Task: estimate the r2SCAN molecular dynamics result for one impact of a neutral 25 eV H atom on fluorinated monoclinic HfO2(-111) surface with 18.3 F atoms per nm² (incident along the normal, aimed at a point 0.1 Å from the highest Hf atom, on a line that passes 0.54 Å from F 1.8 Å above the top and 0.10 Å from Hf at the top, slab at 0 K, depths below the host's highest atom, negative above it) (remark: one trajectory, not a mean).
Answer: Ek(slab) after 5.9 fs 0.74 eV, Ek(slab) after 6.9 fs 0.78 eV, Ek(slab) after 7.9 fs 1.08 eV, Ek(slab) after 9 fs 2.26 eV, Ek(slab) after 11.9 fs 2.18 eV and Ek(slab) after 13.9 fs 2.04 eV

Task: estimate the HSE06 ΔSCF on r2SCAN geometries result for a random atom in amorphous In-Ga-Zn oxide (In:Ga:Zn = 1:2:1) (defect-free) (remark: not checked against measurements; a learned potential made the glass).
Answer: shift in In 3d core-electron binding energy (ΔCEBE) from the In average of the film without defects, maximum of 8 sites 0.62 eV, 1σ width of the In 3d core-level shift (CLS) distribution for 8 sites 0.37 eV, avg. ΔBE(In 3d) (5 sites bonded to 5 O, vs. mean In BE of the defect-free film) 0.26 eV, avg. ΔBE(In 3d) (3 sites bonded to 6 O, vs. mean In BE of the defect-free film) -0.28 eV, O 1s XPS binding-energy shift from the element's mean in the defect-free film (32-site average) 0.06 eV and lowest O 1s core-level shift among 32 sites, relative to the mean O 1s binding energy of the defect-free film -0.86 eV

Task: estimate the r2SCAN+rVV10 result for a Sn atom (in C6H18N3Sn; bonded to 3 N, and to Ge of the surface) of reacted Sn(NMe2)4 (split into C6H18N3Sn (on Ge) and C2H6N (on Si)) on Si0.5Ge0.5(100)-(2×1), with one H on each dimer atom (coverage 0.82 per nm²) (remark: one random arrangement of the alloy; other products may be lower).
Answer: shortest Sn–N bond length 2.03 angstrom, maximum Sn–N bond length 2.07 angstrom, tin–germanium bond distance to the surface 2.65 angstrom and vertical distance above the highest heavy atom of the adsorbate-free surface 2.7 angstrom

Q: What does harmonic transition-state theory on RPBE//rev-vdW-DF2 give for SiI4(a) → SiI3(a) + I(a) on CoSi(100)-Co/Si (remark: further bonds break past the saddle)?
A: The log10(k_rev/s⁻¹) at 300 °C, per site at unit coverages is 7.7 and the base-10 logarithm of the reactive sticking coefficient at 300 °C is 0.0.

Task: estimate the r2SCAN result for N on O's site next to interstitial H in α-Al2O3 in R-3c (charge 0, C1 symmetry, local vibrational mode: the 3rd highest of 3, a bend or wag of H across its bond to N).
Answer: proportion of the vibrational mode's kinetic energy localised on the hydrogen of the defect 0.58, proportion of the vibrational mode's kinetic energy localised on the nitrogen of the defect 0.27 and polar angle θ of the displacement relative to c (defect H) 76 deg

Task: estimate the r2SCAN+rVV10 result for a single Mo adatom on V(110) (remark: this method missed its lab check on metal adatoms; the slab's magnetism may be an artefact).
Answer: adsorption energy referenced to the isolated gas-phase atom (negative if bound) -4.571 eV

Task: estimate the LC-ωPBE-D3(BJ)/SMD//B3LYP-D4 with no outer waters result for [Fe(H2O)6]³⁺ + CH5N ⇌ [Fe(CH5N)(H2O)5]³⁺ + H2O in water (ligand, in any protonation state: methylamine) (remark: the same calculation in ωB97M-V/SMD missed its lab check; the method's mean absolute error on like measurements is 8.8 log units).
Answer: log K for binding at 25 °C 8.0

Q: What does optB88-vdW//rev-vdW-DF2 give for conversion of adsorbed cyclic CCCHCHCH into adsorbed CHCHCHCC on NbSi2(10-12) with Si termination (remark: not checked against measurements; the surface itself rearranges)?
A: The reaction energy E_rxn, non-interacting separate adsorbates is -0.06 eV.

Task: estimate the ωB97M-V//ωB97X-D3(BJ) result for the gas-phase dissociation SeF6⁺ (in loosely held pieces) → SeF5⁺ + F (remark: not checked against measurements).
Answer: energy of dissociation at 0 K 0.17 eV

Task: estimate the r2SCAN+rVV10 result for ZrO2 with the monoclinic P21/c structure, La acceptors on 6.25% of the cation sublattice, O-site vacancies (1.56%) providing charge compensation (clamped to the polar phase's (111) plane at -3% biaxial strain, in its own lowest orientation, one quasi-random Zr30La2O63 cell).
Answer: Bader charge of La (average) 2.13 e, Bader charge of Zr (average) 2.67 e and Bader charge of O (average) -1.34 e

Task: estimate the HSE06 result for a Si-on-N substitution (SiN) in wurtzite aluminum nitride in P63mc, #186 (charge +2, spin 3/2, about C3v symmetry, nucleus: Al with 4 N at 1.86 to 2.11 Å, 1 Si at 2.42 Å and 3 Al at 2.61 Å, 2.42 Å from the atom with the most spin) (remark: the isotropic part lacks core polarization).
Answer: smallest-magnitude principal value of the ²⁷Al hyperfine tensor -8.81 MHz, principal ²⁷Al hyperfine coupling of second-largest magnitude -18.0 MHz and largest-magnitude principal component of A(²⁷Al) -18.0 MHz

Task: estimate the LAK on r2SCAN geometries result for R3m InGaZnO4 with Ti substituted for 6.25% of the Ga atoms (7.7×10²⁰ cm⁻³) (crystal with Ga and Zn in separate layers, periodic array of neutral dopants, at the undoped r2SCAN lattice, no spin-orbit coupling) (remark: the same calculation in HSE06 missed its lab check).
Answer: optical band gap widening of the undoped host with the same number of electrons in the rigid-band model 0.979 eV, m*e,opt of the undoped host in the RBA at matched carrier density 0.394 mₑ and unscreened ħω_p (undoped host, rigid bands, same electron concentration) 1.64 eV